DFT results

| Compound | System | Method | Remark | Segregation energy ΔE_seg from a bulk Mo substitutional site (negative if bound) [eV] |
|---|---|---|---|---|
| Ni impurity at the bcc Mo Σ7 (321)[-111] symmetric tilt GB | Mo substitutional site, 1.8 Å off the boundary plane, 1 solute/0.93 nm² | r²SCAN | this method missed its lab check | -1.08 |